Computed values

| Crystal | Case | Theory | Remark | Result |
|---|---|---|---|---|
| AlN(10-10) with NH2 on every surface Al and H on every surface N, one per atom | reaction N-AlMe(OiPr)* + NH2 → N-Al(NH2)(OiPr)* + Me (ligand's substitution by a radical; following N-H* + AlMe2(OiPr) → N-AlMe(OiPr)* + CH4; the grafted Al is bonded to one N and one NH2 of the surface), slab model with a 0.93 nm² lateral cell | transition-state theory on rev-vdW-DF2//r2SCAN+rVV10 | not checked against measurements | log10 of the rate of crossing the barrier in s⁻¹ (from the gas at 1 Torr, per free site, 100 °C) -8.0; log10 of the rate of crossing the barrier in s⁻¹ (from the gas at 1 Torr, per free site, 200 °C) -5.8; log10 of the rate of crossing the barrier in s⁻¹ (from the gas at 1 Torr, per free site, 300 °C) -4.3; log10 of the rate of crossing the barrier in s⁻¹ (from the gas at 1 Torr, per free site, 400 °C) -3.2; log10 of the rate constant of crossing the barrier in s⁻¹ (from the adsorbed state, 100 °C) -2.8; log10 of the rate constant of crossing the barrier in s⁻¹ (from the adsorbed state, 200 °C) 0.4 |
| mono-H-terminated Si(100)-(2×1) (one H bonded to each dimer atom) | etch step (*Si)SiCl3 + Cl(g) → *Si• + SiCl4(g) (Cl• breaking the last Si-Si back bond; once the site has reacted with 2 HCl), periodic surface cell, 1.18 nm² in area | transition-state theory on HSE06-D3(BJ)//r2SCAN+rVV10 | this method missed its lab check on barriers; a barrierless path may exist; its electronic state is in doubt; semilocal DFT tends to lower or remove radicals' barriers; the path was followed in a higher electronic state; without the halogen atom's spin-orbit coupling | log10 of the rate of crossing the barrier in s⁻¹ (from the gas at 1 Torr, per free site, 25 °C) -0.5; log10 of the rate of crossing the barrier in s⁻¹ (from the gas at 1 Torr, per free site, 250 °C) 1.6; log10 of the rate of crossing the barrier in s⁻¹ (from the gas at 1 Torr, per free site, 600 °C) 2.8 |